At the PET-OMat-S (machine-learned potential) level, the (100) face of Ga3As2Sb in Imm2 (6.2 Å thick) shows a surface energy of 0.51 J/m2. At the PET-OMAD-S (machine-learned potential) level, the (11-20) face of AuInSn in P3m1 (9.4 Å thick) shows a surface energy of 0.60 J/m2.